First-principles data

Formula & Space group & System & Functional & Formation energy [eV atom⁻¹] \\
\hline
Mg₃V₂O₈ & Cmce & - & r²SCAN+rVV10 & -2.9 \\
SmSI & R-3m & - & optB86b-vdW & -1.9 \\
GdHg₂Sn & P4/mmm & - & DFT-r2SCAN & -0.4 \\
Sc₂NpO₆ & P321 & - & DFT-r2SCAN & -3.5 \\
La₃SmFe₄O₁₂ & Pm & - & r²SCAN+U & -2.8 \\
Pt & Pm-3m & spin-unpolarized & DFT-r2SCAN & 0.0 \\
tetragonal spinel CuRh₂O₄ & - & - & DFT-r2SCAN & -0.9 \\
Cd₂Al₂O₅ & R3m & - & DFT-r2SCAN & -2.2 \\
LiSr2Cu2O2Se2 & I4/mmm & - & r²SCAN+rVV10 & -1.6 \\
L21 Cu₂HfAl & - & - & DFT-r2SCAN & -0.4 \\
Sr₂Sb₂O₇ & P-1 & - & DFT-r2SCAN & -2.1 \\
Ir₄AgB₃ & Pmmm & - & DFT-r2SCAN & -0.2 \\
Fe₅CoGa₆ & P2/m & - & DFT-r2SCAN & -0.1 \\
Li₄CuAgGe₂ & I-42d & - & r²SCAN+rVV10 & -0.3 \\
Na₄(AsO₄)(OH) & Pnma & - & r²SCAN+rVV10 & -1.8 \\
NaMnSi₂O₆ pyroxene & - & - & DFT-HSE06 & -2.5 \\
wurtzstannite Cu₂HgGeS₄ & - & - & r²SCAN+rVV10 & -0.4 \\
Tm3Pd8Sb4 & Fm-3m & - & DFT-r2SCAN & -0.9 \\
AgCdInSe₃ & I-42d & - & r²SCAN+rVV10 & -0.6 \\
Ce₂CuGa₃ & P3m1 & - & DFT-r2SCAN & -0.6 \\
CaLaCrMoO₆ & Pc & - & DFT-r2SCAN & -2.9 \\
Ba₂₄CrTe₁₅O₇₂ & P3m1 & - & DFT-r2SCAN & -2.2 \\
GeSCl₂ & Pnna & - & DFT-r2SCAN & -0.8 \\
CaY₂O₄ & Pnma & - & DFT-r2SCAN & -3.6 \\